r²SCAN+rVV10 gives Sr2BaAs4 [Fdd2] a single-axis rms displacement u_rms (Ba, 298 K) of 0.105 Å, a single-axis rms displacement u_rms (Sr, 298 K) of 0.109 Å and a single-axis rms displacement u_rms (As, 298 K) of 0.107 Å.